Computed values

YNiMn [Pmma] was studied in DFT-r2SCAN, where its D(E) averaged from about 0.2 eV below to about 0.2 eV above EF equals 1.147 states/eV per atom.
neptunium nickel germanide (NpNi2Ge2) [P4/mmm] (uniaxial strain ε = +1.5% along [001]) was studied in DFT (LDA) (remark: doubtful: the result may owe much to the strain of another method's geometry), where its D(E) averaged from about 0.4 eV below to about 0.4 eV above EF equals 1.872 states/eV per atom.